Ga₂ScAlO₆ (R3, No. 146), ordered, space group R3, 12% unlike pairs by r2SCANh (remark: doubtful: it includes the strain energy of another functional's geometry) => relative energy vs. the R3 ordering with 75% heteroatomic pairs 4.124 meV per atom